| Formula | Symmetry | Theory | Result | lab value |
|---|---|---|---|---|
| CaCu3Tc4O12 | Im-3 | r²SCAN+U | density 6.42 g/cc | - |
| Ga3Te2 | P-3m1, #164 | r²SCAN+rVV10 | density 5.47 g/cc; E_compound − E_competing phases 22 meV atom⁻¹; cohesive energy (E_coh) 3.13 eV/atom; DOS(EF) 0.08 per eV per atom | - |
| Na3Mg3Zr7NbN14 | R3, #146 | PBEsol | density 5.46 g/cc; E_compound − E_competing phases 51 meV atom⁻¹ | - |
| VAs2O6 | P1 | r²SCAN+U | density 5.38 g/cc; E_compound − E_competing phases 109 meV atom⁻¹ | - |
| Mn9Pd9C2 | P42/m | r²SCAN | density 8.65 g/cc; E_compound − E_competing phases 247 meV atom⁻¹; cohesive energy (E_coh) 4.30 eV/atom; DOS(EF) 0.33 per eV per atom | - |
| Ba3SrV2W2O12 | R-3 | r²SCANh | density 7.15 g/cc; E_compound − E_competing phases 60 meV atom⁻¹ | - |
| BaMn2N2 | I4/mmm, #139 | r²SCAN | density 6.28 g/cc; E_compound − E_competing phases 12 meV atom⁻¹; cohesive energy (E_coh) 4.28 eV/atom | - |
| Zn2ZrO4 | P4_122, #91 | r²SCAN | density 5.74 g/cc; E_compound − E_competing phases 92 meV atom⁻¹; cohesive energy (E_coh) 5.30 eV/atom | - |
| ZnW2O5 | Cmmm, #65 | r²SCAN | density 8.83 g/cc; E_compound − E_competing phases 376 meV atom⁻¹; cohesive energy (E_coh) 5.58 eV/atom; DOS(EF) 0.30 per eV per atom | - |
| AlTiS3 | I4_1/amd, #141 | r²SCAN+rVV10 | density 3.00 g/cc; E_compound − E_competing phases 63 meV atom⁻¹; cohesive energy (E_coh) 4.98 eV/atom; DOS(EF) 0.26 per eV per atom | - |
| Hg2GeSe4 | Fd-3m, #227 | r²SCAN+rVV10 | density 7.38 g/cc; E_compound − E_competing phases 217 meV atom⁻¹; cohesive energy (E_coh) 2.41 eV/atom; DOS(EF) 0.50 per eV per atom | Hg2GeSe4 (tetragonal, low-temperature modification, I-4): density = 7.09 g/cm³ (direct experimental density, not X-ray) |
| AgHf2O3(BO3) | C2/c, #15 | r²SCAN | density 8.39 g/cc; E_compound − E_competing phases 48 meV atom⁻¹; cohesive energy (E_coh) 6.79 eV/atom | - |
| SbAsTe2Se | R3m, #160 | r²SCAN+rVV10 | density 6.12 g/cc; E_compound − E_competing phases 13 meV atom⁻¹; cohesive energy (E_coh) 2.82 eV/atom | - |
| Ag2ZnSb | P-3m1 | r²SCAN+rVV10 | density 8.33 g/cc; E_compound − E_competing phases 104 meV atom⁻¹; cohesive energy (E_coh) 2.64 eV/atom; DOS(EF) 0.25 per eV per atom | - |
| Ba3Co3Fe2O12 | Ia-3d, #230 | r²SCAN+U | density 5.40 g/cc; E_compound − E_competing phases 136 meV atom⁻¹ | - |
| WSb2F | P3 | r²SCAN+rVV10 | density 8.25 g/cc; E_compound − E_competing phases 70 meV atom⁻¹; cohesive energy (E_coh) 4.50 eV/atom; DOS(EF) 0.30 per eV per atom | - |
| Mg2IrO4 | C222_1, #20 | r²SCAN | density 6.62 g/cc; E_compound − E_competing phases 75 meV atom⁻¹; cohesive energy (E_coh) 5.16 eV/atom | - |
| BaYZrPdAu | Pmmn, #59 | r²SCAN | density 7.50 g/cc; E_compound − E_competing phases 55 meV atom⁻¹; cohesive energy (E_coh) 4.51 eV/atom; DOS(EF) 0.73 per eV per atom | - |
| V4HO4(PO4) | P4/n | r²SCAN+U | density 3.65 g/cc | - |
| Co3TiS5 | C2/m, #12 | r²SCAN+rVV10 | density 4.71 g/cc; E_compound − E_competing phases 32 meV atom⁻¹; cohesive energy (E_coh) 4.75 eV/atom; DOS(EF) 0.28 per eV per atom | - |
| Ru2P2S | Cmc21 | r²SCAN+rVV10 | density 6.62 g/cc; E_compound − E_competing phases 257 meV atom⁻¹; cohesive energy (E_coh) 5.19 eV/atom; DOS(EF) 0.05 per eV per atom | - |
| NiMnS2 | P3m1, #156 | r²SCAN+rVV10 | density 4.28 g/cc; E_compound − E_competing phases 121 meV atom⁻¹; cohesive energy (E_coh) 4.32 eV/atom | - |
| Ti2TaMn3Ge3 | Amm2, #38 | PBEsol | density 8.98 g/cc; E_compound − E_competing phases -2 meV atom⁻¹; DOS(EF) 0.36 per eV per atom | - |
| MoAu5P4 | P-1, #2 | r²SCAN+rVV10 | density 11.51 g/cc; E_compound − E_competing phases 233 meV atom⁻¹; cohesive energy (E_coh) 3.91 eV/atom; DOS(EF) 0.33 per eV per atom | - |
| AlSi | Pmma, #51 | r²SCAN | density 2.52 g/cc; E_compound − E_competing phases 48 meV atom⁻¹; cohesive energy (E_coh) 4.08 eV/atom; DOS(EF) 0.20 per eV per atom | - |
| Sc4SiS3 | I4/mmm, #139 | r²SCAN | density 3.42 g/cc; E_compound − E_competing phases -5 meV atom⁻¹; DOS(EF) 0.37 per eV per atom | - |
| Sr3ScInSb4 | Cm | r²SCAN | density 4.81 g/cc; E_compound − E_competing phases 47 meV atom⁻¹; cohesive energy (E_coh) 3.48 eV/atom | - |
| CuCo2Se3 | C2/m, #12 | r²SCAN+rVV10 | density 6.57 g/cc; E_compound − E_competing phases 92 meV atom⁻¹; cohesive energy (E_coh) 3.94 eV/atom; DOS(EF) 0.39 per eV per atom | - |
| lithium molybdenum selenide | P-3, #147 | r²SCAN+rVV10 | density 6.25 g/cc; E_compound − E_competing phases 51 meV atom⁻¹; cohesive energy (E_coh) 4.64 eV/atom | - |
| Pd3Hg5Te | P-4m2 | r²SCAN+rVV10 | density 12.06 g/cc; E_compound − E_competing phases 58 meV atom⁻¹; cohesive energy (E_coh) 2.33 eV/atom; DOS(EF) 0.34 per eV per atom | - |
| Mn2Co4GeAs | P4/mmm, #123 | r²SCAN | density 8.82 g/cc; E_compound − E_competing phases 18 meV atom⁻¹; cohesive energy (E_coh) 4.26 eV/atom; DOS(EF) 0.24 per eV per atom | - |
| W5Si2 | I4/mmm | r²SCAN | density 15.61 g/cc; E_compound − E_competing phases 4 meV atom⁻¹; cohesive energy (E_coh) 7.16 eV/atom; DOS(EF) 0.25 per eV per atom | - |